Calculated properties

Pd$_{2}$CrSe$_{6}$ (C2/m, monoclinic) was studied in r²SCAN+rVV10, where its intraband plasma frequency equals 2.45 eV, its rms band velocity at the Fermi level equals 4.32 ×10⁵ m/s, its product of electrical resistivity ρ and carrier mean free path λ equals 38.7 ×10⁻¹⁶ Ω m², its minimum unscreened plasma frequency equals 1.43 eV, its largest principal plasma frequency equals 2.92 eV and its ρλ along the most favorable axis equals 29.0 ×10⁻¹⁶ Ω m².
Within DFT (r2SCAN), CaNiAs (P6$_{3}$/mmc, hexagonal) is found to have an intraband plasma frequency of 4.61 eV, an rms band velocity at the Fermi level of 5.10 ×10⁵ m/s, a product of electrical resistivity ρ and carrier mean free path λ of 13.8 ×10⁻¹⁶ Ω m², a minimum unscreened plasma frequency of 1.76 eV, a largest principal plasma frequency of 5.51 eV and a ρλ along the most favorable axis of 10.1 ×10⁻¹⁶ Ω m².
Within r²SCAN+rVV10, AgTe$_{2}$S$_{4}$ (C2/m, monoclinic) is found to have an intraband plasma frequency of 0.46 eV, an rms band velocity at the Fermi level of 2.67 ×10⁵ m/s, a product of electrical resistivity ρ and carrier mean free path λ of 781 ×10⁻¹⁶ Ω m², a minimum unscreened plasma frequency of 0.35 eV, a largest principal plasma frequency of 0.59 eV and a ρλ along the most favorable axis of 472 ×10⁻¹⁶ Ω m².
MgCoIn (Pmmm, orthorhombic) was studied in DFT (r2SCAN), where its intraband plasma frequency equals 1.06 eV, its rms band velocity at the Fermi level equals 2.68 ×10⁵ m/s, its product of electrical resistivity ρ and carrier mean free path λ equals 137 ×10⁻¹⁶ Ω m², its minimum unscreened plasma frequency equals 0.99 eV, its largest principal plasma frequency equals 1.17 eV and its ρλ along the most favorable axis equals 130 ×10⁻¹⁶ Ω m².
NbPd2Cu2 (C2/m) was studied in DFT (r2SCAN), where its intraband plasma frequency equals 3.47 eV, its rms band velocity at the Fermi level equals 4.44 ×10⁵ m/s, its product of electrical resistivity ρ and carrier mean free path λ equals 19.6 ×10⁻¹⁶ Ω m², its minimum unscreened plasma frequency equals 2.31 eV, its largest principal plasma frequency equals 4.08 eV and its ρλ along the most favorable axis equals 14.4 ×10⁻¹⁶ Ω m².
Within DFT (r2SCAN), BaCaPd$_{4}$In$_{2}$ (P$\bar{6}$m2, hexagonal) is found to have an intraband plasma frequency of 5.04 eV, an rms band velocity at the Fermi level of 7.47 ×10⁵ m/s, a product of electrical resistivity ρ and carrier mean free path λ of 15.1 ×10⁻¹⁶ Ω m², a minimum unscreened plasma frequency of 3.23 eV, a largest principal plasma frequency of 5.74 eV and a ρλ along the most favorable axis of 11.8 ×10⁻¹⁶ Ω m².
Within DFT (r2SCAN), BaNi$_{5}$Sb$_{3}$ (Cmcm, orthorhombic) is found to have an intraband plasma frequency of 2.73 eV, an rms band velocity at the Fermi level of 3.12 ×10⁵ m/s, a product of electrical resistivity ρ and carrier mean free path λ of 21.6 ×10⁻¹⁶ Ω m², a minimum unscreened plasma frequency of 2.03 eV, a largest principal plasma frequency of 3.16 eV and a ρλ along the most favorable axis of 16.2 ×10⁻¹⁶ Ω m².
Within DFT (r2SCAN), Ca$_{3}$Pd$_{7}$Sb$_{4}$ (C2/m, monoclinic) is found to have an intraband plasma frequency of 3.00 eV, an rms band velocity at the Fermi level of 4.24 ×10⁵ m/s, a product of electrical resistivity ρ and carrier mean free path λ of 26.5 ×10⁻¹⁶ Ω m², a minimum unscreened plasma frequency of 1.95 eV, a largest principal plasma frequency of 3.92 eV and a ρλ along the most favorable axis of 15.3 ×10⁻¹⁶ Ω m².
Within DFT (r2SCAN), Mn2Pt8Zn (C2/m) is found to have an intraband plasma frequency of 2.82 eV, an rms band velocity at the Fermi level of 2.46 ×10⁵ m/s, a product of electrical resistivity ρ and carrier mean free path λ of 19.2 ×10⁻¹⁶ Ω m², a minimum unscreened plasma frequency of 2.67 eV, a largest principal plasma frequency of 2.99 eV and a ρλ along the most favorable axis of 16.7 ×10⁻¹⁶ Ω m².
Within DFT (r2SCAN), Ti$_{5}$NbPt$_{2}$ (P$\bar{4}$m2, tetragonal) is found to have an intraband plasma frequency of 3.29 eV, an rms band velocity at the Fermi level of 3.20 ×10⁵ m/s, a product of electrical resistivity ρ and carrier mean free path λ of 15.5 ×10⁻¹⁶ Ω m², a minimum unscreened plasma frequency of 2.93 eV, a largest principal plasma frequency of 3.46 eV and a ρλ along the most favorable axis of 14.3 ×10⁻¹⁶ Ω m².
Within DFT (r2SCAN), Y$_{4}$Ir$_{2}$Ga (R$\bar{3}$m, rhombohedral) is found to have an intraband plasma frequency of 3.67 eV, an rms band velocity at the Fermi level of 4.82 ×10⁵ m/s, a product of electrical resistivity ρ and carrier mean free path λ of 18.0 ×10⁻¹⁶ Ω m², a minimum unscreened plasma frequency of 3.60 eV, a largest principal plasma frequency of 3.80 eV and a ρλ along the most favorable axis of 16.6 ×10⁻¹⁶ Ω m².
Within r²SCAN+U, W$_{2}$O$_{4}$(PO$_{4}$) (P2$_{1}$2$_{1}$2$_{1}$, orthorhombic) is found to have an intraband plasma frequency of 2.46 eV, an rms band velocity at the Fermi level of 6.96 ×10⁵ m/s, a product of electrical resistivity ρ and carrier mean free path λ of 57.3 ×10⁻¹⁶ Ω m², a minimum unscreened plasma frequency of 0.19 eV, a largest principal plasma frequency of 3.13 eV and a ρλ along the most favorable axis of 36.0 ×10⁻¹⁶ Ω m².